Compound & Symmetry & Case & Method & Remark & Result \\
\hline
Al$_{3}$GaInP$_{5}$(100) surface & Imm2, #44 & 3.9 Å thick film & optPBE-vdW & doubtful: it includes the strain energy of another functional's geometry & γ$_{surf}$ 0.78 J m-2 \\
1T-titanium disulfide & P$\bar{3}$m1, #164 & Co$_{\mathrm{Ti}}$, 1/9 substitution & r2SCAN+rVV10 & - & unit cell dimension a 3.382 Å; unit-cell parameter c 5.674 Å; average bond length at the dopant site (6 nearest neighbors) 2.312 Å; volumetric strain based on volume per atom -2.773 % \\
Cr3Si-type V$_{3}$Ge & - & Cd$_{\mathrm{Ge}}$, 1/8 substitution & DFT-r2SCAN & - & DOS near E$_{F}$ (about ±0.4 eV) 1.132 states/eV per atom \\
Pd$_{2}$LaBaSb$_{2}$ & P$\bar{3}$m1, #164 & - & MS-PBEl & doubtful: it includes the strain energy of another functional's geometry & formation energy -1.10 eV atom⁻¹ \\
RhWNb$_{14}$ & Cmmm, #65 & V$_{\mathrm{Nb}}^{0}$ (site 4 of 6), 32-atom simulation cell & DFT-PBEsol & - & DOS near E$_{F}$ (about ±0.4 eV) 1.107 states/eV per atom \\
TiPd2Zn3 & P4mm & Ag substituting for Zn (next to 5 Pd, 1 Ti and 8 Zn), 1 in 12 & HISS & doubtful: the cell isn't fully relaxed & DOS near E$_{F}$ (about ±0.4 eV) 0.282 states/eV per atom; spin polarisation near the Fermi level 2.12 %; net magnetic moment of the simulation cell (spin only) 4.135 Bohr magnetons; largest local spin magnetic moment μ$_{spin}$ 1.067 Bohr magnetons \\
Cd3SSeTe & Cc & (010) surface, 7.5 Å film & DFT-r2SCAN & - & EA 4.04 eV \\
gadolinium niobate(001) surface & I4$_{1}$/a, #88 & 5.5 Å thick film & PBEsol+SOC & - & ionisation energy 7.12 eV \\
Mn$_{2}$VSe$_{3}$ & Pm, #6 & Os$_{\mathrm{Mn}}$ (8-fold site), 1/8 substitution & DFT-HSE06 & - & computed width of the largest electronic gap close to E$_{F}$ 0.467 eV; computed E$_{gap}$ (HOMO-LUMO) 0.467 eV; net magnetic moment of the simulation cell (spin only) 3 Bohr magnetons; largest local spin magnetic moment μ$_{spin}$ 4.093 Bohr magnetons \\
cubic copper(I) nitride & - & F$_{\mathrm{N}}$, 1/8 substitution & PET-MAD-S 1.6+D3(BJ) (machine-learned potential) & - & substitution energy -1.52 eV \\
Al$_{2}$PtHf$_{6}$ & P$\bar{6}$2m, #189 & Ge$_{\mathrm{Al}}$, 1/6 substitution & DFT-PBEsol & - & DOS near E$_{F}$ (about ±0.4 eV) 0.814 states/eV per atom \\
ZnBa$_{2}$NAs(010) surface & P2$_{1}$/m, #11 & 8.3 Å thick film & DFT-HSE06 & - & EA 1.86 eV \\
Zn$_{5}$Mg$_{2}$STe$_{6}$ & R3m, #160 & V$_{\mathrm{Te}}^{0}$ (site 6 of 6), 42-atom supercell, referenced to the pure elements & DFT-r2SCAN & doubtful: the cells may differ in a second way, such as a distortion that only some of them made, so their differences needn't come from the stated change & formation enthalpy 3.36 eV \\
Al$_{2}$Re$_{3}$Mn & Amm2, #38 & - & DFT-HSE06 & - & DOS near E$_{F}$ (about ±0.4 eV) 0.429 states/eV per atom \\
Mo$_{3}$TiC$_{2}$N$_{2}$ & P$\bar{6}$m2, #187 & V$_{\mathrm{Mo}}^{0}$ (next to 6 N), 32-atom simulation cell & DFT-r2SCAN & - & mean radial displacement of the defect's first coordination shell (positive outward) 0.085 Å; greatest distance moved by any host atom 0.184 Å \\
Mo$_{4}$V$_{5}$(110) surface & I4/mmm, #139 & 19.3 Å thick film & MACE-MPA-0 (machine-learned potential) & - & γ$_{surf}$ 2.79 J m-2 \\
Sc2RuSn & P4/mmm & (110) surface, 9.1 Å film & DFT-r2SCAN & - & γ$_{surf}$ 1.44 J m-2 \\
Al$_{2}$Co$_{3}$Ti$_{5}$(110) surface & P4/mmm, #123 & 6.1 Å thick film & BEEF-vdW & - & DOS near E$_{F}$ (about ±0.2 eV) 0.957 states/eV per atom; spin polarisation near the Fermi level 0.88 %; largest local spin magnetic moment μ$_{spin}$ 0.277 Bohr magnetons \\
Hf9TiIn2 & P4/mmm & Zr substituting for Hf (site 2 of 4), 1 in 18 & r2SCAN+D3(BJ) & - & DOS near E$_{F}$ (about ±0.4 eV) 0.979 states/eV per atom \\
PtRh$_{3}$Mn(010) surface & P2$_{1}$/m, #11 & 3.8 Å thick film & DFT-r2SCAN & not the ground state; doubtful & DOS near E$_{F}$ (about ±0.2 eV) 0.981 states/eV per atom; spin polarisation near the Fermi level 33.68 %; largest local spin magnetic moment μ$_{spin}$ 4.315 Bohr magnetons \\
Mo$_{2}$V$_{2}$Ge$_{3}$Si$_{5}$ & Amm2, #38 & Mn$_{\mathrm{V}}$ (next to 3 Ge and 7 Si), 1/6 substitution & HSE12 & - & DOS near E$_{F}$ (about ±0.4 eV) 0.229 states/eV per atom \\
InAgAuY(110) surface & F$\bar{4}$3m, #216 & 7.3 Å thick film & DFT-PBEsol & - & DOS near E$_{F}$ (about ±0.2 eV) 0.625 states/eV per atom \\
MoZrTi$_{2}$Se$_{6}$S$_{2}$ & C2, #5 & - & rVV10 & - & mean atomic volume 22.5 Å^3/atom \\
AlMnSi & Pnma, #62 & - & DFT-PBEsol & - & computed E$_{g}$^dir 0.742 eV \\